formula & symmetry & system & method & result \\
\hline
tetragonal Ra₂PtUO₆ & I4/m & - & r2SCAN+rVV10 & density 9.91 g/cm³; energy above competing phases 39 meV/atom; cohesive energy 6.00 eV/atom \\
K4CrMoO8 & P21/m & - & G₀W₀@r2SCAN, before the exciton & calculated band gap by G0W0, before the exciton 6.19 eV \\
orthorhombic Li₂SiSe₃ & Cmc2₁ & - & HSE06 & calculated least direct gap 3.46 eV \\
orthorhombic MnSnS₂ & Pmmn & - & r2SCAN & volume 25 Å³/atom \\
tetragonal manganous sulfate & I4₁/a & - & r2SCAN+U & calculated least direct gap 5.09 eV \\
Cu3AlS4 & Pmn21 & - & r2SCAN+rVV10 & volume 18 Å³/atom \\
MAX-phase Mn₂GaC & - & - & r2SCAN & volume 11 Å³/atom \\
KB2H7 & Cm & no spin & PBE & volume 11 Å³/atom \\
orthorhombic CsRbBa₂Sb₂ & Pmn2₁ & - & r2SCAN+rVV10 & density 4.44 g/cm³; cohesive energy 2.95 eV/atom \\
hexagonal RbAuTe & P6₃/mmc & - & HSE06 with spin-orbit coupling & narrowing of HSE06's band gap by spin-orbit coupling 0.00 eV \\
rhombohedral TlMnTe₂ & R3̄m & - & r2SCAN & energy of formation -0.4 eV/atom \\
tetragonal HoPt₂Ge₂ & I4/mmm & - & PBE & energy of formation -0.8 eV/atom \\